1. clean α-Al2O3(0001), surface Al atom (bonded to H and 3 O; 0.6 Å above the adsorbate-free surface's top heavy atom) beside the adsorbed product of the step H2 → H* + H* (H2 dissociates at a bond to H), coverage 0.73 per nm²: PBEsol ΔSCF on r2SCAN+rVV10 geometries (remark: the product may have lower forms) core-level Al 2p3/2 binding-energy shift (relative to the substrate's own line) -0.48 eV